formula, space group, system, functional, remark, result
(001)-oriented ferroelectric KNbO3 film (P4mm) sandwiched between short-circuited iridium-terminated IrAl(001) electrodes, -, "single-domain KO-terminated slab, 17 cation layers thick, CsCl-type IrAl constrained to the slab's in-plane lattice, abrupt contacts, polarization directed away from the contact where layer numbering starts", r2SCAN+rVV10, not checked against measurements; the electrode is strained by up to 6.1%, out-of-plane polar cation-anion offset in cation plane 13 0.06 Å; out-of-plane polar cation-anion offset in cation plane 14 0.11 Å; out-of-plane polar cation-anion offset in cation plane 15 0.04 Å; out-of-plane polar cation-anion offset in cation plane 16 0.14 Å; out-of-plane polar cation-anion offset in cation plane 17 -0.30 Å
Σ5 (201) twin boundary in B20 CoSi, -, -, DFT-PBEsol, not checked against measurements, work of separation 3.90 J/m²
β-silicon nitride, -, "hydrogen–phosphorus complex (H_i–P_Si), overall spin moment 1 μB when the defect charge is -1, 0 μB when it is -2", HISS, it has rearranged away from the named sites; one charge is never the lowest (negative U); such values missed their lab check, vertical emission energy if radiative (electron capture at charge -1) 0.64 eV; vertical photoionization energy (electron release from charge -2) 3.30 eV; vertical emission energy if radiative (hole capture at charge -2) 3.33 eV; vertical photoionization energy (hole release from charge -1) 5.98 eV
wurtzite ZnO, P63mc, "Sb on Zn's site, charge +3, no free-carrier scattering, 1e20 defects/cm³, 300 K, relaxation-time approximation", PBEsol (partly with r2SCAN force constants) + T-matrix and Boltzmann transport, the same calculation in r2SCAN missed its lab check on dopants that give free carriers; the defect's scattering is probably a little low; the change in the bonds probably reaches beyond the atoms calculated, phonon frequency (below which 50% of the heat is carried) 1.9 THz; phonon mean free path (below which 50% of the heat is carried) 70 nm
amorphous In-Ga-O with In:Ga = 2:1, -, "In atom (bonded to 7 O at 2.11 to 2.64 Å), quenched sample no. 2, free of defects", DFT-r2SCAN, "such values missed their lab check, which had only other elements; a learned potential made the glass", quadrupole coupling C_Q of ¹¹⁵In -176 MHz; field-gradient asymmetry η 0.14
the gas-phase dissociation SnCl2(NH3)⁺ → SnCl2⁺ + NH3, -, -, ωB97M-V//ωB97X-D3(BJ), not checked against measurements, dissociation energy at 0 K 2.10 eV
SiH3Cl_ads → SiH2Cl_ads + H_ads on silicon-terminated NbSi2(10-12), -, -, optB88-vdW//rev-vdW-DF2, not checked against measurements, reaction energy (each species adsorbed separately) -0.39 eV
single S-for-Rh substitution 4.3 Å under the mixed Al–Rh termination of RhAl(110), -, -, RPBE on rescaled rev-vdW-DF2 geometries, the same calculation in rev-vdW-DF2 missed its lab check on pure metals, "substitution energy (S taken from gaseous H2S minus H2, Rh returned to solid Rh) 4.12 eV"
dissociation step *RuO3(OH) → *RuO3 + *OH on the (0001) facet of Ru, -, -, harmonic transition-state theory on rev-vdW-DF2, this method missed its lab check on barriers, "log10 of the forward rate constant in s⁻¹ (200 °C) 11.9; log10 of the forward rate constant in s⁻¹ (300 °C) 12.1; log10 of the forward rate constant in s⁻¹ (400 °C) 12.3; log10 of the backward rate constant in s⁻¹ (300 °C, per site at unit coverages) 8.0"
hydrolysis of the Si–Ge bond in the SiGe cluster model SiH(SiH3)2-GeH3 by H2O in aqueous solution, -, "microsolvated by 3 additional waters, in pure water, direct adduct-free channel", LC-ωPBE-D3(BJ)/SMD//B3LYP-D4, this method missed its lab check, "Gibbs energy of the reactant complex relative to the separated reactants (25 °C) 22.6 kJ/mol; Gibbs energy of the first transition state relative to the separated reactants (Si-O forms and Si-Ge breaks, 25 °C) 147.4 kJ/mol; Gibbs energy of the first intermediate relative to the separated reactants (with the bond broken and a new group on the center, 25 °C) 149.7 kJ/mol; Gibbs energy of the second intermediate relative to the separated reactants (with the bond broken and a new group on the center, 25 °C) 127.3 kJ/mol; Gibbs energy of the third transition state relative to the separated reactants (2 H transfers, 25 °C) 122.4 kJ/mol; Gibbs energy of the product complex relative to the separated reactants (25 °C) -13.3 kJ/mol"
gaseous Sn(NHMe)(NEtMe)⁻, -, "doublet, anion of: (ethylmethylamido)(methylamido)tin", ωB97X-D3(BJ), -, zero-point energy 4.405 eV
reaction Mo(OH)* + H* → Mo* + H2O* on Mo/Si-terminated tetragonal MoSi2(110), -, -, harmonic transition-state theory on rev-vdW-DF2, "this method missed its lab check on barriers; the saddle is only one stage's, and another may be higher; DFT didn't follow the whole path", "log10 of the forward rate constant in s⁻¹ (200 °C, per site at unit coverages) -2.9; log10 of the forward rate constant in s⁻¹ (300 °C, per site at unit coverages) -0.2; log10 of the forward rate constant in s⁻¹ (400 °C, per site at unit coverages) 1.6; log10 of the backward rate constant in s⁻¹ (300 °C, per site at unit coverages) 10.0"
cubic gallium arsenide, No. 216, "perfect 60° dislocation, Burgers vector 1/2⟨110⟩, line along ⟨110⟩, glide plane (111), core structure: Ga core: glide set, with a 5/7 ring and a single period; As core: glide set, with a 5/7 ring and its core atoms paired along the line, dipole array with cores 20 Å apart", DFT-r2SCAN, not checked against measurements, smallest bond angle (at the Ga core) 93 degrees; largest bond angle (at the Ga core) 143 degrees; lowest change in an atom's Voronoi volume from the bulk (at the Ga core) -6.5 %; highest change in an atom's Voronoi volume from the bulk (at the Ga core) 16.6 %
dissociation of adsorbed CH3CHCHC into CH2CHCHC* and H* on Si-terminated t-WSi2(112) (tetragonal), -, -, harmonic transition-state theory on rev-vdW-DF2, this method missed its lab check on barriers; the surface itself rearranges, "log10 of the backward rate constant in s⁻¹ (300 °C, per site at unit coverages) 1.2"
gaseous HCS, -, name: thioformyl radical, ωB97M-V//ωB97X-D3(BJ), -, change in the cation's energy on relaxing from the neutral's geometry -0.92 eV; change in the anion's energy on relaxing from the neutral's geometry -0.58 eV
4H-SiC, P63mc, "O on C's site next to a vacancy of Si, 4H polytype, charge -1, spin 1/2, on the hexagonal site of C and the quasi-cubic site of Si, about C1 symmetry, nucleus: Si with 4 C at 1.83 to 1.90 Å, 1.83 Å from the atom with the most spin", PBEsol on HSE06 geometries, the isotropic part lacks core polarization, isotropic ²⁹Si hyperfine coupling a 20.5 MHz; axial ²⁹Si hyperfine coupling b (A∥ = a + 2b) 0.51 MHz
amorphous InGaZnO4 (a-InGaZnO4), -, "In atom (neighbours O at 2.02, 2.05, 2.12 and 2.22 Å; nearest metal Zn at 3.28 Å; 3.05 Å from the defect) at an O vacancy (charge +2; the missing O was bonded to 3 In and 1 Ga; nearest metals In at 2.1 Å, Ga at 2.3 Å, In at 2.5 Å, In at 3.0 Å and Ga at 3.3 Å)", r2SCAN ΔSCF, "not checked against measurements; a learned potential made the glass; includes a lasting rearrangement of the glass; without the cell's charged background, about 0.2 eV higher per unit of positive charge", core-level In 3d binding-energy shift (relative to its element's mean in the defect-free film) 0.43 eV
W(100) without adsorbates, -, "one impact of a neutral 25 eV He atom, 0° off-normal, 0 K slab, initial line of flight 1.46 and 1.59 Å from two W atoms of the top layer, depth z positive into the slab from the outermost host atom", r2SCAN molecular dynamics, "one trajectory, not a mean", distance from the projectile to its nearest atom (at 97.1 fs) 3.81 Å
the aqueous equilibrium [Fe(H2O)6]³⁺ + C4H5NO4²⁻ ⇌ [Fe(C4H5NO4)(H2O)3]⁺ + 3 H2O, -, "ligand, in any protonation state: L-aspartate", r2SCAN-D4/SMD//B3LYP-D4 with no outer waters, the same calculation in ωB97M-V/SMD missed its lab check; the method's mean absolute error on like measurements is 8.8 log units, log10 of the binding constant at 25 °C 36.9
dissociation step *Mo(CO)5 → *Mo(CO)4 + *CO on the (321) facet of Mo, -, -, optB88-vdW//rev-vdW-DF2, this method puts whole depositions too far uphill, reaction energy (each species adsorbed separately) -1.03 eV
O_3≡Ge• center near the Ge(001)/nitrided GeO2 interface, -, "5.1 Å into the amorphous GeO2 from interface 1, total charge 0, reaction: Ge• + H2 → Ge-H + H", r2SCAN+rVV10, one path at one site in one model; a doubtful saddle; no saddle lies above both ends; not checked against measurements, forward barrier 0.96 eV
α-cristobalite SiO2 (101) with silanol number α_OH = 4.9 nm⁻² (single silanols), -, "N atom (in C9H22N3, which has no bond to the surface; bonded to H and 2 C; donating an H bond to O) of reacted N,N'-diisopropyl-N'',N''-dimethylguanidine (turned into C9H22N3 (with H from the slab, with no bond to the surface)), adsorbed at an areal density of 0.61/nm²", PBEsol ΔSCF on r2SCAN+rVV10 geometries, "its lab check passed, but had no case like this; other products may be lower", "core-level N 1s binding energy (from the vacuum level of the adsorbate-free surface, calibrated to one measured line) 405.22 eV"
"wz-AlN:Be,Sn with 25% Be and 25% Sn as percentages of all cation sites", -, "zero external stress, random alloy modelled by one Al24Be12Sn12N48 SQS", DFT (LDA), the same calculation in r2SCAN+rVV10 missed its lab check, electromechanical coupling kt² 7.7 %
amorphous HfF4, -, "reaction HfI2* + F* + HI(g) → HfI3* + HF(g) at a top Hf atom (originally bonded to 6 F), 1.39 nm² cell", RPBE//r2SCAN+rVV10, not checked against measurements; a state may be metastable; one site of one small amorphous model, reaction energy of the ligand's uptake 0.95 eV
polar o-Hf0.5Zr0.5O2 with 6.25% of the cations replaced by Co and 3.12% of the O sites left vacant as compensation, -, "zero stress, single Hf15Zr15Co2O62 SQS, homogeneous polarization switching via the tetragonal phase", r2SCAN+rVV10, not checked against measurements; the tetragonal structure is distorted, "switching barrier 34.1 meV per formula unit; energy of the reversed state relative to the start, with the dopants left in place 5.2 meV per formula unit; spontaneous polarization (half the charge switched along c) 45.8 μC/cm²"
a-HfO2 (6.7 OH/nm²), -, "reaction O-H* + Hf(NMe2)4 → O-Hf(NMe2)3* + HNMe2 (Hf(NMe2)4 = tetrakis(dimethylamido)hafnium) at a full inhibitor layer of butylphosphonic acid (bound by BuPO3H2 + OH* → PC4H10O3* + H2O; 3.3 per nm²), less one molecule per cell,, surface cell area 1.19 nm²", HSE06-D3(BJ)//r2SCAN+rVV10, not checked against measurements; one patch of a glass that a learned potential made, "transition-state energy (relative to the separated reactants) -0.93 eV; activation barrier (from the adsorbed state) 0.17 eV; shift of the transition-state energy by the inhibitor (inhibited less uninhibited surface, each at its best site) 1.13 eV"
SiHI adsorbed on the (10-12) facet of TaSi2 with Si as the terminating layer, -, -, optB88-vdW//rev-vdW-DF2, the same calculation in rev-vdW-DF2 missed its lab check, "formation energy (against SiH4(g), HI(g) and H2(g)) -1.60 eV"
manganese at the Σ5 [001](310) symmetrical tilt grain boundary in fcc rhodium, -, "substitutional at Rh site, 4.38 solute atoms/nm²", LDA + Landauer transport, the same calculation in r2SCAN missed its lab check on pure metals' clean boundaries; the solute changed the boundary's structure; what a magnetic solute adds depends strongly on the functional; may not be converged, specific resistance of one spin channel alone (spin up) 1.22 fΩ m²; specific resistance of one spin channel alone (spin down) 1.03 fΩ m²
corundum (alumina), -, "diffusion of interstitial arsenic, path: the lowest for long-range travel, charge -1", DFT-HSE06, not checked against measurements, migration barrier 1.26 eV; migration volume (positive if pressure raises the barrier) 6.5 Å³; slope of the migration barrier with tensile biaxial strain in the (001) plane 19 meV/%; slope of the migration barrier with tensile strain under uniaxial stress along [100] (minimum over orientations) -12 meV/%; slope of the migration barrier with tensile strain under uniaxial stress along [100] (maximum over orientations) 43 meV/%
Hf3Au2Al, Fd-3m, r2SCAN structure, DFT-r2SCAN, -, ballistic conductance per area (across the (001) plane) 0.247 ×10¹⁵ S/m²; ballistic conductance per area (across the (110) plane) 0.246 ×10¹⁵ S/m²; ballistic conductance per area (across the (111) plane) 0.246 ×10¹⁵ S/m²
amorphous In-Zn-O with In:Zn = 5:1, -, "H atom (neighbours Zn at 1.76 Å (which has 3 O), In at 1.84 Å (5 O); nearest O at 2.75 and 2.75 Å; H at 2.28 Å) at an O vacancy holding two H (charge 0; as two H on metals; the missing O was bonded to 4 In and 1 Zn; nearest metals Zn at 1.7 Å, In at 2.4 Å, In at 2.6 Å, In at 2.7 Å and In at 2.7 Å)", LAK on r2SCAN geometries, "such values missed their lab check, which had only other elements; a learned potential made the glass", quadrupole coupling C_Q of ²H 0.053 MHz; field-gradient asymmetry η 0.48
"PtSi(011) surface reaction cyclo[C(CH3)(SiCl)CHCHCHCH]* → cyclo[C(CH3)(Si)CHCHCHCH]* + Cl* (silicon termination, unit cell with b < a < c)", -, -, harmonic transition-state theory on optB88-vdW//rev-vdW-DF2, the same calculation in rev-vdW-DF2 missed its lab check on barriers, "log10 of the backward rate constant in s⁻¹ (300 °C, per site at unit coverages) 7.4"